First-principles data

Formula, Space group, Case, expt., Method, Remark, Result
GeSiO4, P2_1/c, -, -, PBE, -, lattice parameter a 5.180 Å; unit cell dimension b 4.377 Å; c-axis lattice parameter 5.182 Å; density 5.107 g/cc; average nearest-neighbor distance 1.803 Å; conventional-cell β 114.3 °
Hf5Zr (11-20), P-6m2, 4.7 Å film, -, PBEsol, -, γ_surf 2.0 J m-2
LaAu2, -, "thin film exposing the (110) face, about 8 Å thick, with In for the outermost Au", -, PBEsol, -, electron work function 3.4 eV
Ba2TiSnO6, Fm-3m, -, -, rigid-ion Morse (force field), -, modulus of rigidity (Hill average) 88.36 GPa; VRH Young's modulus 223.6 GPa; enthalpy of mixing ΔH_mix from the Pm-3m end members BaSnO3 and BaTiO3 -4.993 meV/atom; Poisson's ratio from the Hill-averaged bulk and shear moduli 0.265; polycrystalline longitudinal sound velocity 6.443 km/s; polycrystalline shear wave velocity 3.643 km/s
MoSi2-type Hf2Cu (001), I4/mmm, 5.6 Å film, -, PBEsol, -, density of states within about 0.2 eV of the Fermi energy 2.321 states/eV per atom
BiAsN2F2, C2/c, "sheet, 2 layers", -, PBE+D3(BJ), -, conduction band minimum below the vacuum level 3.8 eV
HfTiSi2 (010), P2_1/m, 9.2 Å film, -, PW91, -, density of states within about 0.2 eV of the Fermi energy 0.476 states/eV per atom
IrCoGe2, P21, "(100) surface, 14.2 Å film", -, PBEsol, -, electron work function 4.7 eV
SrMgO4, P21/c, -, -, PBEsol, -, average distance from Sr to its 6 nearest neighbors 2.519 Å
rutile titanium dioxide (100), -, 11.5 Å film, "bulk TiO2 (rutile, P42/mnm): band gap = 3.0 eV (bulk)", PBEsol, -, calculated band gap 2.1 eV
PdPtSe2S2, -, 2D sheet, -, PBEsol, -, IP 5.3 eV
HfTiSi4 (001), P2/c, 9.1 Å film, -, PBE, -, calculated band gap 0.0 eV
MgCd2PAs, P3m1, -, -, PET-OMat-S (machine-learned potential), without LO-TO splitting, top zone-centre optical mode 203 cm-1
TaNb2Al9 (001), Immm, 17.2 Å film, -, r2SCAN, -, γ_surf 2.1 J m-2
ScHfRu2, P4/mmm, -, -, PET-OMAD-S (machine-learned potential), -, modulus of rigidity (Hill average) 73.63 GPa; VRH Young's modulus 192.1 GPa; second-order elastic constant C11 319.9 GPa; second-order elastic constant C12 91.65 GPa; second-order elastic constant C13 86.40 GPa; second-order elastic constant C33 307.5 GPa
ZrO2 (zirconia), -, "thin film exposing the (100) face, about 10 Å thick, with S for the outermost O", -, revPBE, -, calculated band gap 1.4 eV